First-principles data

low-density a-InGaZnO₄ (ρ = 5.53 g/cm³), O atom (bonded to 1 In, 1 Ga and 2 Zn; 3.54 Å from the defect) at interstitial H (charge +1; as a hydroxyl; nearest metals In at 2.6 Å, In at 2.6 Å, Ga at 2.8 Å, Zn at 3.1 Å and In at 3.1 Å); r²SCAN (remark: such values missed their lab check; a learned potential made the glass; includes a lasting rearrangement of the glass); C_Q (e²qQ/h) of ¹⁷O: 2.78 MHz; η (EFG): 0.47
Ga₂O₃ in the amorphous state, O atom (bonded to 3 Ga at 1.84 to 1.89 Å), defect-free, quenched sample 1; LAK on r2SCAN geometries (remark: such values missed their lab check; a learned potential made the glass); C_Q (e²qQ/h) of ¹⁷O: 5.40 MHz
a-InGaZnO (In:Ga:Zn = 5:1:6), O atom (bonded to 3 In; to 4 In without the defect; 2.79 Å from the defect) at interstitial H (charge +1; as a hydroxyl; nearest metals Zn at 2.6 Å, In at 2.7 Å, In at 2.7 Å, In at 2.9 Å and Zn at 2.9 Å); r²SCAN (remark: such values missed their lab check; a learned potential made the glass); C_Q (e²qQ/h) of ¹⁷O: 4.77 MHz; η (EFG): 0.20
a-InGaZnO (In:Ga:Zn = 1:2:1), O atom (bonded to 1 In and 2 Ga; 3.68 Å from the defect) at interstitial H (charge +1; as a hydroxyl; nearest metals Ga at 2.4 Å, In at 2.6 Å, In at 2.7 Å, In at 2.9 Å and In at 3.0 Å); LAK on r2SCAN geometries (remark: such values missed their lab check; a learned potential made the glass); C_Q (e²qQ/h) of ¹⁷O: -4.48 MHz
a-InGaZnO (In:Ga:Zn = 1:3:2), O atom (bonded to 3 Ga; 2.82 Å from the defect) at an O vacancy holding one H (charge -1; as H on metal; the missing O was bonded to 3 Ga; nearest metals Ga at 1.6 Å, Ga at 1.8 Å, Ga at 2.1 Å, Ga at 3.4 Å and Ga at 3.6 Å); HSE06 on r2SCAN geometries (remark: such values missed their lab check; a learned potential made the glass; metals trap two of the electrons, and in HSE06 such forms are almost never as stable as charge +1; the sign means little, as η is near 1); C_Q (e²qQ/h) of ¹⁷O: -4.32 MHz
amorphous In-Zn oxide (In:Zn = 1:1), O atom (bonded to 2 In and 2 Zn; 3.08 Å from the defect) at interstitial H (charge -1; as a hydroxyl; nearest metals In at 2.6 Å, In at 2.6 Å, Zn at 2.7 Å, In at 2.7 Å and In at 2.9 Å); HSE06 on r2SCAN geometries (remark: such values missed their lab check; a learned potential made the glass; it may ionize in a larger cell; metals trap two of the electrons, and in HSE06 such forms are almost never as stable as charge +1); C_Q (e²qQ/h) of ¹⁷O: 4.30 MHz
a-InGaZnO (In:Ga:Zn = 10:1:1), O atom (bonded to 4 In at 2.11 to 2.33 Å), defect-free, quenched sample 1; r2SCAN with semicore states (remark: such values missed their lab check; a learned potential made the glass; the sign means little, as η is near 1); C_Q (e²qQ/h) of ¹⁷O: -2.24 MHz
amorphous In-Ga-O with In:Ga = 3:1, O atom (bonded to 2 In and 1 Ga; 2.66 Å from the defect) at an O vacancy holding one H (charge +1; as H on metal; the missing O was bonded to 2 In and 2 Ga; nearest metals Ga at 2.0 Å, In at 2.1 Å, Ga at 2.3 Å, In at 2.7 Å and Ga at 3.3 Å); HSE06 on r2SCAN geometries (remark: such values missed their lab check; a learned potential made the glass); C_Q (e²qQ/h) of ¹⁷O: 4.39 MHz